First-principles data

Calculations on aqueous [WOF(OH)4]²⁻ (octahedral, doublet) with ωB97M-V/SMD//B3LYP-D4 with no outer waters yield an energy of the highest occupied molecular orbital of -6.789 eV, an E_LUMO (possibly a diffuse state) of 0.986 eV, a solvation free energy (continuum model) of -915.1 kJ/mol and a dipole moment (origin at the center of mass) of 3.01 D.